DFT results

a-InGaZnO4 (cooling rate 3 K/ps), O atom (neighbours Ga at 1.82 Å (which has 4 O), Zn at 1.92 Å (4 O), In at 2.10 Å (4 O); 2.59 Å from the defect) at an O vacancy holding one H (charge -1; as H on metal; the missing O was bonded to 2 In, 1 Ga and 1 Zn; nearest metals In at 1.3 Å, In at 2.1 Å, Ga at 2.3 Å, Zn at 2.7 Å and Ga at 3.4 Å) / LAK ΔSCF on r2SCAN geometries (remark: not checked against measurements; a learned potential made the glass; metals trap two of the electrons, and in HSE06 such forms are almost never as stable as charge +1; without the cell's charged background, about 0.2 eV higher per unit of positive charge) / O 1s core-level shift (CLS) from the mean O binding energy in the pristine film: -0.33 eV
dehydrated amorphous SiO2 with strained, exposed Si sites and 1.4 free OH/nm², O atom (in C7H6O; bonded to C, and to Si of the surface) of reacted benzaldehyde (inserted into a surface Si-O bond), coverage 0.69 per nm² / HSE06 ΔSCF on r2SCAN+rVV10 geometries (remark: not checked against measurements; one small patch, and a learned potential made the glass; the surface is metastable, as it has a lower form; other products may be lower) / core-level O 1s binding-energy shift (relative to O bonded to C in gaseous benzaldehyde): 0.59 eV
adsorbate-free Ru (0001) facet, O atom (bonded to C, and to Ru of the surface; one of 2 alike) of intact adsorbed CO2, coverage 0.99 per nm² / r2SCAN ΔSCF on r2SCAN+rVV10 geometries (remark: not checked against measurements) / O 1s CLS vs. C-bonded O in gas-phase CO2 (WF of the adsorbate-free surface added): -6.16 eV / initial-state contribution to the O 1s core-level shift relative to O bonded to C in gas-phase CO2, with the work function of the adsorbate-free surface added: -1.19 eV / O 1s final-state shift (screening part only) vs. C-bonded O in CO2(g), after adding the adsorbate-free surface work function: -4.97 eV
adsorbate-free Cu (111) facet, O atom (in C3H9GeO3; bonded to C and Ge, and to Cu of the surface; one of 2 alike) of reacted Ge(OMe)4 (split into C3H9GeO3 (on Cu) and CH3O (on Cu)), coverage 1.14 per nm² / r2SCAN ΔSCF on r2SCAN+rVV10 geometries (remark: not checked against measurements; other products may be lower) / core-level O 1s binding-energy shift (relative to O bonded to C and Ge in gaseous Ge(OMe)4, after adding the adsorbate-free surface's work function): -1.59 eV / initial-state part of the O 1s shift (relative to O bonded to C and Ge in gaseous Ge(OMe)4, after adding the adsorbate-free surface's work function): 1.01 eV / final-state (screening) part of the O 1s shift (relative to O bonded to C and Ge in gaseous Ge(OMe)4, after adding the adsorbate-free surface's work function): -2.60 eV
alpha-aluminum(III) oxide (R-3c), N replacing O (NO), charge -1, atom: O with 4 Al at 1.81 to 2.01 Å, 2.6 Å from the defect / r2SCAN ΔSCF (remark: such values missed their lab check) / change in oxygen 1s binding energy from its perfect-crystal value: -0.76 eV / initial-state term of ΔEB(O 1s) (defective minus perfect crystal): -0.73 eV / final-state relaxation contribution to the O 1s BE shift from the perfect-lattice value: -0.03 eV
a-InGaZnO (In:Ga:Zn = 2:1:1), O atom (neighbours Zn at 1.87 Å (which has 4 O), Ga at 1.95 Å (5 O), Zn at 2.07 Å (4 O), In at 2.28 Å (5 O); 2.17 Å from the defect) at an O vacancy (charge +2; the missing O was bonded to 1 In, 1 Ga and 2 Zn; nearest metals Zn at 1.9 Å, Ga at 2.0 Å, In at 2.0 Å, Zn at 2.7 Å and Zn at 3.7 Å) / r2SCAN ΔSCF (remark: not checked against measurements; a learned potential made the glass; includes a lasting rearrangement of the glass; without the cell's charged background, about 0.2 eV higher per unit of positive charge) / O 1s core-level shift (CLS) from the mean O binding energy in the pristine film: 0.33 eV
adsorbate-free W (110) facet, O atom (in CO; bonded to C) of reacted tricarbonyl(2,3-dimethylbutadiene)ruthenium (split into C8H10O2Ru (on W) and CO (on W)), coverage 0.88 per nm² / PBEsol ΔSCF on r2SCAN+rVV10 geometries (remark: not checked against measurements; other products may be lower) / shift in oxygen 1s binding energy, after addition of the substrate's work function before adsorption, from that of oxygen bonded to carbon in Ru(dmbd)(CO)3 vapour: -3.14 eV
m-HfO2(001)/a-SiO2 heterostructure, O atom (bonded to 1 Si at 1.65 Å and 2 Hf at 2.09 to 2.12 Å; 2.4 Å from the defect's centre; 0.2 Å into the monoclinic HfO2 from the interface) at an O vacancy (charge 0; 2.6 Å into the monoclinic HfO2 from the interface) in a stack / HSE06 ΔSCF (remark: atoms' shifts narrowly missed their lab check; one small model of the interface) / EB(O 1s, with defect) − EB(O 1s, same atom without defect): 0.07 eV